{"compound": "bare hexagonal La2O3(0001)", "system": "C atom (bonded to 3 H and O) of intact adsorbed MeOH, coverage 0.83 per nm²", "method": "r²SCAN ΔSCF on r²SCAN+rVV10 geometries", "remark": "not checked against measurements; at best metastable, as a reacted form is lower; a little less sure, as it converged slowly", "core-level C 1s binding-energy shift (relative to C bonded to 3 H and O in gaseous MeOH) [eV]": -1.36, "final-state (screening) part of the C 1s shift (relative to C bonded to 3 H and O in gaseous MeOH) [eV]": -1.42}
{"compound": "an N dangling bond (backed by two Si) with added F near the interface of Si3N4 on the polar faces of GaN", "system": "2.7 Å into the amorphous Si3N4 from interface 1, the Ga face, (0001), of GaN against Si3N4", "method": "TASK", "remark": "one site in one model; shallow levels aren't counted; a lower structure may be missing; the passivant doesn't stay bonded at the defect; the defect moves or rebonds away from this site", "stable charge with the Fermi level at the VBM of GaN [e]": 0.00, "stable charge with the Fermi level at the CBM of GaN [e]": -2}
{"compound": "F-Si(100)(2×1) with one Si-F bond on each dimer atom", "system": "one impact of a neutral 50 eV Ar atom, incident at 55° from the normal, on a line that passes 1.84 Å from F 1.5 Å above the top and 1.23 Å from F 1.5 Å above the top, slab at 0 K", "method": "r²SCAN molecular dynamics", "remark": "not checked against measurements; one trajectory, not a mean", "kinetic energy of the reflected Ar [eV]": 0.74, "share of its energy that the reflected Ar keeps [%]": 1.5, "kinetic energy of the F ejected from the front [eV]": 3.81, "exit angle of the F ejected from the front (from the normal) [degrees]": 59, "exit angle of the reflected Ar (from the normal) [degrees]": 24, "scattering angle of the reflected Ar (from its incident direction) [degrees]": 102}
{"compound": "H-decorated O vacancy close to the interface of Si4O5N2 on Si(001)", "system": "z = 4.7 Å into amorphous Si4O5N2, with z = 0 at interface 1", "method": "TASK", "remark": "one site in one model; shallow levels aren't counted", "stable charge with the Fermi level at the VBM of Si [e]": 1, "stable charge with the Fermi level at the CBM of Si [e]": 0.00}
{"compound": "V2N", "space_group": "P-31m", "system": "Bi migration by the vacancy mechanism, on V's site, paired with a vacancy of V", "method": "r2SCAN", "remark": "this method missed its lab check", "activation energy of diffusion at a fixed vacancy concentration [eV]": 0.60}
{"compound": "amorphous Ru37Ta37N26 with one Ru atom replaced by Sb", "system": "sample mean, one value per site", "method": "r2SCAN", "remark": "a learned potential made the glass", "Bader charge of Sb [e]": -0.21, "Bader volume of Sb [Å³]": 19.1, "magnetic moment of Sb [μB]": 0, "distance from Sb to its nearest atom [Å]": 2.61}
{"compound": "α-aluminum(III) oxide", "space_group": "R-3c", "system": "Al-site Sn, spin-polarized, total moment 0 μB at charge state +1 and 1 μB at charge state 0", "method": "HISS", "remark": "one charge is never the lowest (negative U); this method missed its lab check", "transition level above valence band (+1/0) [eV]": 6.82, "transition level below conduction band (+1/0) [eV]": 2.62}
{"compound": "clean Pt(111) surface", "system": "C atom (in C6H14NSi; bonded to 3 H and C; one of 4 alike) of reacted SiH3(NiPr2) (split into C6H14NSi (on Pt) and 3 × H (on Pt)), coverage 0.94 × 10¹⁴ cm⁻²", "method": "RPBE ΔSCF on r²SCAN+rVV10 geometries", "remark": "its lab check passed, but had no case like this; other products may be lower", "core-level C 1s binding energy (from the Fermi level, calibrated to one measured line) [eV]": 284.41}
{"compound": "gaseous SbCl3(SMe2)", "system": "name: trichloro(dimethyl sulfide)antimony", "method": "ωB97M-V without VV10//ωB97X-D3(BJ)", "remark": "not checked against measurements", "mean static electronic polarizability [Å³]": 20.4}
{"compound": "α-cristobalite SiO2(101) with 4.9 single silanols per nm²", "system": "reaction O-WF5* + AlMe3 → O-WMeF4* + AlMe2F (ligand swap with a co-reactant; following O-H* + WF6 → O-WF5* + HF; the grafted W is bonded to one O of the surface), 1.63 nm² cell", "method": "transition-state theory on r²SCAN+rVV10", "remark": "not checked against measurements; a higher saddle may lie on the way; a lower path may exist", "log10 of the rate constant of crossing the barrier in s⁻¹ (from the adsorbed state, 400 °C)": 5.6}
{"compound": "oxygen vacancy near the interface between Al2O3 and As-terminated GaAs(001)", "system": "a-Al2O3 region, 5.9 Å from interface 1 (top face of As-terminated GaAs(001) facing Al2O3), 3-fold coordinated to Al", "method": "HSE06", "remark": "one site in one model; one charge is only metastable; includes a wider rearrangement of the stack; not converged with the cell's size; a lower structure may be missing; this method missed its lab check; includes rebonding", "mass-weighted displacement ΔQ between the charge states (+2/0) [amu^½ Å]": 21.8}
{"compound": "rutile TiO2 codoped with 1 Dy_Ti and 1 F_O per 16 f.u.", "system": "lowest-energy config. found, stress = 0, SG Cm, ideal rutile axes, a ≤ b", "method": "LDA", "remark": "not checked against measurements; the rutile cell can't hold a distortion that may lower it; undoped rutile TiO2 comes out much too soft; includes local shifts around the defects", "mean polar displacement of Ti along a [Å]": 0.017, "mean polar displacement of Ti along b [Å]": 0.027, "mean polar displacement of Ti along c [Å]": 0.000}